Simulation summary

Task: estimate the HISS result for the (110) Ti₅Ni₃ surface (#123) (slab thickness = 6.3 Å).
Answer: theoretical energy gap 0.00 eV